Calculated properties

ordered NaAl0.25Ga0.75PH (#8) / PET-MAD-S 1.6+D3(BJ) (machine-learned potential) / energy of formation -0.50 eV per atom
ZrSnPtS6 (Cm) / r2SCAN+rVV10 / volume 21.5 Å³ per atom
Ti6Mo3WRh2 (I4mm) / DFT (LDA) (remark: doubtful: it includes the strain energy of another functional's geometry) / energy of formation -0.35 eV per atom
Al2B4N5As (R3), neutral N vacancy (site 2 of 3), 48-atom cell / DFT-HSE06 / largest shift of a host atom 0.257 Å